First-principles data

[r2SCAN+rVV10] CaMo2N3 (R3m, no. 160): cell volume per atom = 10.8 A^3/atom